Calculated properties

HSE06 predicts that the Al–N complex (Al_Si–N_O) in alpha-quartz silicon(IV) oxide [P3221] (energetically preferred configuration in each charge state) (remark: the pair may not be bound; the supercell may bias an open shell's anisotropy; not checked against measurements) has a transition level above the valence band top at a hydrostatic volume change of -1.5% (0/-1) of 3.108 eV, a transition level above the valence band top at a hydrostatic volume change of +1.5% (0/-1) of 3.125 eV, a transition level above the valence band top at -2% biaxial strain in the (001) plane (0/-1) of 3.106 eV, a transition level above the valence band top at +2% biaxial strain in the (001) plane (0/-1) of 3.117 eV, a transition level above the valence band top at -1% strain under uniaxial stress along [100] in the most favourable orientation (0/-1) of 3.127 eV and a transition level above the valence band top at +1% strain under uniaxial stress along [100] in the most favourable orientation (0/-1) of 3.117 eV.
r2SCAN gives a Ga atom (with a share of the trapped electrons; neighbours O at 1.88, 1.91 and 1.98 Å; nearest metal In at 2.63 Å; 1.59 Å from the defect) at an O vacancy holding one H (charge -1; as H on metal; the missing O was bonded to 2 In, 1 Ga and 1 Zn; nearest metals Ga at 1.6 Å, In at 2.1 Å, In at 2.2 Å, Zn at 2.9 Å and Zn at 3.0 Å) in amorphous indium gallium zinc oxide with an atomic ratio of In:Ga:Zn = 3:2:1 (remark: such values missed their lab check; a learned potential made the glass; it may ionize in a larger cell; metals trap two of the electrons, and in HSE06 such forms are almost never as stable as charge +1) a quadrupole coupling C_Q of ⁷¹Ga of 19.0 MHz and a field-gradient asymmetry η of 0.73.
PBEsol ΔSCF on r2SCAN geometries gives an O atom (bonded to 1 Ti at 1.97 Å and 2 Zr at 2.09 to 2.10 Å; 0.4 Å from the defect's centre; 2.0 Å into the amorphous ZrO2 from the electrode's outer plane) at an O vacancy (2.0 Å into the amorphous ZrO2 from the electrode's outer plane) in a stack of TiN(001)/amorphous ZrO2/TiN(001) with an excess of 5.2 O atoms nm⁻² (remark: atoms' shifts narrowly missed their lab check; one small model of the interface; includes a wider rearrangement of the stack; atoms move off their sites; the defect has rebonded away from its first site; the oxide's binding energies are probably too high) a core-level O 1s binding energy (from the Fermi level, calibrated to one measured line) of 530.48 eV.
r2SCAN gives the Ba–C complex (Ba_Hf–C_O) in baddeleyite-type hafnium(IV) oxide (charge state +2, at the O site coordinated by 3 Hf at 2.04–2.14 Å) (remark: such values missed their lab check) an initial-state O 1s binding-energy shift from the perfect crystal (one atom 2.0 Å from the defect's centre) of 3.44 eV, an initial-state O 1s binding-energy shift from the perfect crystal (one atom 2.6 Å from the defect's centre, the lower in value of 2 sorts there) of 0.13 eV, an initial-state O 1s binding-energy shift from the perfect crystal (one atom 2.6 Å from the defect's centre, the higher in value of 2 sorts there) of 0.75 eV, an initial-state O 1s binding-energy shift from the perfect crystal (one atom 2.7 Å from the defect's centre, the lower in value of 2 sorts there) of 0.18 eV, an initial-state O 1s binding-energy shift from the perfect crystal (one atom 2.7 Å from the defect's centre, the higher in value of 2 sorts there) of 0.70 eV and an initial-state O 1s binding-energy shift from the perfect crystal (one atom 2.8 Å from the defect's centre) of 0.44 eV.
rev-vdW-DF2 gives an ordered monolayer of the phosphonic acid C6H6F9O3P (R-PO(OH)2 → RPO3H* + H*, R = 1H,1H,2H,2H-perfluorohexyl, H* on a surface anion) on pristine GaN(10-10) (3.04 molecules/nm², 1 per cell) (remark: not checked against measurements; protons moved, so the layer isn't quite the equation's product) a reaction energy per molecule (from the uncoated surface and the gas, negative if favourable) of -5.58 eV and a reaction energy per area (from the uncoated surface and the gas, negative if favourable) of -17.0 eV/nm².
PBE0-D3(BJ) on r2SCAN+rVV10 geometries predicts that the reaction Ta-N + HBr → Ta-Br + H-N of one molecule with one Ta-N bond in amorphous Ta3N5 (at one 2.18 Å bond picked as typical, with the attacked Ta bonded to 6 N, and the leaving N to 3 Ta at angles of 92° and 95° to the bond) (remark: a learned potential made the glass) has a calculated gap of the cell at Γ (before the molecule comes) of 3.05 eV.
r2SCAN with semicore states gives a Ga atom (bonded to 5 O at 1.87 to 2.12 Å) in amorphous indium gallium zinc oxide with an atomic ratio of In:Ga:Zn = 2:3:1 (undefected host, quenched structure no. 4) (remark: such values missed their lab check; a learned potential made the glass) a quadrupole coupling C_Q of ⁷¹Ga of 13.4 MHz.
harmonic transition-state theory on RPBE//rev-vdW-DF2 gives the reaction Ru(C6H6)(chd)* → Ru(cyclo[CCHCHCHCHCH])(chd)* + H* on Ru(0001) precovered with 7.5 CO per nm² (1.59 nm² cell, chd: 1,3-cyclohexadiene) (remark: an adsorbate's ring lies on the surface, and has nearly left its metal) a log10 of the backward rate constant in s⁻¹ (300 °C, per site at unit coverages) of 6.0.
r2SCAN gives Cu substituting for Ni at the (101) twin boundary in MnP-type NiSi (1.98 solute atoms per nm²) (remark: a lower structure may exist) a shortest Cu-Si distance of 2.31 Å, a shortest Cu-Ni distance of 2.53 Å, a Bader charge of the Cu solute of -0.03 e and an expansion normal to the boundary, relative to the clean one of 0.07 Å.
rev-vdW-DF2//r2SCAN+rVV10 predicts that a rearranged form of hydroxylated hexagonal La2O3(0001), with OH, after replacing 2.5 OH per nm² by Cl (1.20 nm² cell) (remark: a rebuilt layer, which a real surface needn't reach) has a shift of the vacuum level from the unmodified surface (against the potential deep in the slab) of 0.96 eV.
RPBE//rev-vdW-DF2 predicts that the reaction Cu(acac)2* → Cu(CH3C(O)CHC(CH2)O)(acac)* + H* on Al/Cu-terminated θ-CuAl2(101) (acac: acetylacetonate) (remark: this method puts whole depositions too far uphill) has a reaction energy (each species adsorbed separately) of 0.52 eV.
HSE06 gives the In–Sb complex (In_Sn–Sb_Sn) in cassiterite (tin(IV) oxide) (charge +1, spin 1/2, about Cs symmetry, nucleus: Sb with 6 O at 1.96 to 2.01 Å, part of the defect, 5.08 Å from the atom with the most spin) (remark: the isotropic part lacks core polarization) an isotropic ¹²¹Sb hyperfine coupling a of -0.15 MHz and an axial ¹²¹Sb hyperfine coupling b (A∥ = a + 2b) of 0.14 MHz.